{"compound": "lanthanum zinc silicide (LaZnSi)", "space_group": "P-6m2", "system": "+2% equibiaxial strain in (0001)", "method": "r2SCAN", "DOS near E_F (about ±0.2 eV) [states/eV per atom]": 0.640, "average band velocity magnitude at E_F [10⁵ m/s]": 3.539, "strain energy [meV per atom]": 10.38, "mean in-plane stress σ_∥ (positive = tensile) [GPa]": 3.577}